When CaMn<sub>3</sub>Ge<sub>2</sub> [No. 194] is calculated with r2SCAN, the V<sub>zz</sub> at the Ca nucleus is -0.83 ×10²¹ V/m², the η<sub>Q</sub>(Ca) is 0.00, the absolute value of the nuclear quadrupole coupling constant of calcium is 0.820 MHz, the max. NQR freq. (Ca) is 0.176 MHz, the V<sub>zz</sub> at the Ge nucleus is 5.18 ×10²¹ V/m² and the η<sub>Q</sub>(Ge) is 0.00.
We ran r2SCAN on TiTaAl6 [P4/mmm] and found that its V<sub>zz</sub> at the Ti nucleus is -2.48 ×10²¹ V/m², its η<sub>Q</sub>(Ti) is 0.00, its absolute value of the nuclear quadrupole coupling constant of titanium is 14.8 MHz, its max. NQR freq. (Ti) is 3.18 MHz, its V<sub>zz</sub> at the Ta nucleus is -21.1 ×10²¹ V/m² and its η<sub>Q</sub>(Ta) is 0.00.
When VW<sub>5</sub>Al<sub>2</sub> [No. 115] is calculated with r2SCAN, the V<sub>zz</sub> at the V nucleus is -0.10 ×10²¹ V/m², the η<sub>Q</sub>(V) is 0.00, the absolute value of the nuclear quadrupole coupling constant of vanadium is 0.121 MHz, the max. NQR freq. (V) is 0.026 MHz, the V<sub>zz</sub> at the Al nucleus is -0.52 ×10²¹ V/m² and the η<sub>Q</sub>(Al) is 0.84.
When RhCu<sub>2</sub>Zn [No. 119] is calculated with r2SCAN, the V<sub>zz</sub> at the Rh nucleus is 2.57 ×10²¹ V/m², the η<sub>Q</sub>(Rh) is 0.00, the V<sub>zz</sub> at the Zn nucleus is -1.47 ×10²¹ V/m², the η<sub>Q</sub>(Zn) is 0.00, the absolute value of the nuclear quadrupole coupling constant of zinc is 4.34 MHz and the max. NQR freq. (Zn) is 1.30 MHz.
When Cs2CaYbBi2 [P-4m2] is calculated with r²SCAN+rVV10, the V<sub>zz</sub> at the Cs nucleus is 0.22 ×10²¹ V/m², the η<sub>Q</sub>(Cs) is 0.26, the absolute value of the nuclear quadrupole coupling constant of cesium is 0.019 MHz, the max. NQR freq. (Cs) is 0.004 MHz, the V<sub>zz</sub> at the Ca nucleus is 1.61 ×10²¹ V/m² and the η<sub>Q</sub>(Ca) is 0.00.
When ScGe<sub>2</sub> [No. 63] is calculated with r2SCAN, the V<sub>zz</sub> at the Sc nucleus is -0.64 ×10²¹ V/m², the η<sub>Q</sub>(Sc) is 0.73, the absolute value of the nuclear quadrupole coupling constant of scandium is 3.40 MHz and the max. NQR freq. (Sc) is 0.688 MHz.
When BiGa<sub>2</sub>S<sub>4</sub> [No. 126] is calculated with r2SCAN, the V<sub>zz</sub> at the Bi nucleus is -99.9 ×10²¹ V/m², the η<sub>Q</sub>(Bi) is 0.00, the absolute value of the nuclear quadrupole coupling constant of bismuth is 1019 MHz, the max. NQR freq. (Bi) is 170 MHz, the V<sub>zz</sub> at the S nucleus is -6.28 ×10²¹ V/m² and the η<sub>Q</sub>(S) is 0.43.
When CsBiSeS [No. 160] is calculated with r²SCAN+rVV10, the V<sub>zz</sub> at the Cs nucleus is -14.5 ×10²¹ V/m², the η<sub>Q</sub>(Cs) is 0.00, the absolute value of the nuclear quadrupole coupling constant of cesium is 1.20 MHz, the max. NQR freq. (Cs) is 0.258 MHz, the V<sub>zz</sub> at the Bi nucleus is 1.64 ×10²¹ V/m² and the η<sub>Q</sub>(Bi) is 0.00.